First-principles data

## YMoB₄ (Pbam, orthorhombic), temperature: 334, mass of: Mo, mass: 52.0
Boltzmann equation in r2SCAN, with Mo's mass set to 52 results
share of κ_lat due to interband phonon tunnelling at 334 K (r2SCAN, Boltzmann equation, mass substitution on one element): 1.18 %
Γ_4ph/Γ_total of heat-carrying phonons at 334 K (r2SCAN, BTE, mass of one element changed): 1.3 %
phonon MFP at 50% κL accumulation at 334 K from the r2SCAN BTE with the atomic mass of one element modified: 180.5 nm
lattice thermal conductivity along the a axis at 334 K from the Boltzmann transport equation in r2SCAN with the atomic mass of one element changed: 30.54 W/(m·K)
κL along b at 334 K (r2SCAN, phonon BTE, modified mass for one element): 28.25 W/(m·K)
κph ∥ c (334 K, phonon BTE, DFT-r2SCAN, modified mass for one element): 35.27 W/(m·K)

## CuHg₂AlSe₄ (I4̄2m, tetragonal)
HSE06 with spin-orbit coupling results
calculated bandgap: 0.78 eV

## antiperovskite La₃InO (Pm3̄m, cubic)
r2SCAN+rVV10 results
bulk modulus B: 73 GPa

## Mg30FeVO32 (P4/mmm)
r2SCAN+U results
calculated bandgap: 2.35 eV